Calculated properties

| formula | space group | theory | result |
|---|---|---|---|
| TiBi4 | P4/mcc | r2SCAN+rVV10 | reflectance (450 nm) 58 %; reflectance (550 nm) 57 %; reflectance (633 nm) 60 %; reflectance (650 nm) 59 % |
| DyRuGa3 | Pm-3m | r²SCAN | colour CIELAB (L*) 78; colour CIELAB (a*) -2; colour CIELAB (b*) 3; colour CIELAB (C*) 4 |
| NaCuPO4 | P21/c | r²SCAN | elastic constant (C11) 170 GPa; elastic constant (C12) 71.3 GPa; elastic constant (C13) 55.9 GPa; elastic constant (C22) 156 GPa; elastic constant (C23) 57.1 GPa; elastic constant (C33) 138 GPa |
| Ti2TaCu | P4/mmm | r²SCAN | mean Bader basin volume (Ti) 11.6 Å³; mean Bader basin volume (Ta) 23.0 Å³; mean Bader basin volume (Cu) 18.0 Å³ |
| La4O4Se2S | Amm2 | r2SCAN shifted to the HSE06 gap | refractive index at 589 nm (along a) 3.56; refractive index at 589 nm (along b) 2.34; refractive index at 589 nm (along c) 2.28 |
| Zr6MnRu5 | Immm | r²SCAN | field gradient Vzz (Mn) -0.68 ×10²¹ V/m²; field gradient's asymmetry (Mn) 0.49; quadrupole coupling size (Mn) 5.44 MHz; highest NQR line (Mn) 1.56 MHz |
| TiNiAu | I4mm | r²SCAN | interband ε2 (0.5 eV) 2.9; interband ε2 (0.75 eV) 20; interband ε2 (1 eV) 18; interband ε2 (1.25 eV) 10; interband ε2 (1.5 eV) 20; interband ε2 (2 eV) 20 |
| Ag3NbSe2S2 | Cmm2 | r2SCAN+rVV10 | electron mass (along a) 1.3 m_e; electron mass (along b) 1.4 m_e; electron mass (along c) 1.5 m_e |
| Mn2Pt6B | Fm-3m | r²SCAN | sizes of spin moments (with spin-orbit coupling, Mn) 4.30 μB; net spin moment (with spin-orbit coupling) 9.47 μB per formula unit |
| MgVTeO6 | P-31c | r²SCAN | net magnetic moment 0.11 μB/atom |
| Rb2AgEuF6 | P-1 | r²SCAN | formation energy -2.98 eV/atom |
| LaCu4Ga8 | I4/mmm | r²SCAN | nearest neighbours (Cu–Ga) 2.58 Å; nearest neighbours (Ga–Ga) 2.67 Å; nearest neighbours (La–Ga) 3.09 Å |
| MgPt3Si | Cm | r²SCAN | resistivity times mean free path along worst axis 29.2 ×10⁻¹⁶ Ω m² |
| SrGeSeO6 | P312 | r²SCAN | electron mass (in the ab plane) 0.57 m_e; electron mass (along c) 0.73 m_e |
| TaCuZn2 | P4/mmm | r²SCAN | shear modulus 71.5 GPa; Young's modulus 185 GPa; Poisson ratio 0.30; density 11.1 g/cm³; hydrostatic bulk modulus 152 GPa; universal anisotropy index 1.3 |
| Mg2Rh4GaGe | P4/mmm | r²SCAN | absorption of a small sphere in water (400 to 700 nm) 17 μm²/μm³; absorption of a small sphere in water (700 to 1350 nm) 5.8 μm²/μm³ |